Computed values

According to r²SCAN+rVV10 on r²SCAN geometries, one impact of a neutral 25 eV Ar atom on bare Si(100), with buckled dimers (p(2×2)) (incident at 55° from the normal, on a line that passes 0.80 Å from Si at the top and 1.31 Å from Si 1.4 Å below the top, slab at 0 K) (remark: not checked against measurements; not converged with the k-mesh; one trajectory, not a mean) has an E(relaxed slab) + E(departed species at rest) − E(initial slab) − E(free projectile) of 3.21 eV.
According to PBEsol on r²SCAN geometries, one impact of a neutral 35 eV Ar atom on reconstructed β-Si3N4(0001) surface, free of adsorbates (incidence angle 0° from the normal, aimed 0.1 Å from the highest Si, line passing an Si (0.6 Å below the top) at 0.10 Å and an N (at the top) at 1.66 Å, 0 K) (remark: not checked against measurements; one trajectory, not a mean) has an E(relaxed slab) + E(departed species at rest) − E(initial slab) − E(free projectile) of 1.04 eV.
According to PBEsol on r²SCAN geometries, one impact of a neutral 25 eV Xe atom on a-SiO2 (free OH areal density 1.4 nm⁻²) (impacting along the normal, with in-plane distances of 0.34 Å from O (0.6 Å below the surface top) and 1.46 Å from Si (1.2 Å below the surface top), at 0 K) (remark: not checked against measurements; a longer run might end differently; one trajectory, not a mean; a learned potential made the glass) has a residual energy change of the relaxed slab with the Xe and everything it emitted, at rest, versus the pristine slab and the isolated projectile of 0.08 eV.